DFT results

Ta3Nb2Ge (Cmmm, #65) by OFR2 (remark: doubtful: it includes the strain energy of another functional's geometry) → energy of mixing from Nb5Ge and Ta5Ge in the Cmmm structure 3.271 meV/atom
Ta2Nb3Ge (Cmmm) by LDA (remark: doubtful: it includes the strain energy of another functional's geometry) → energy of mixing from Nb5Ge and Ta5Ge in the Cmmm structure -3.989 meV/atom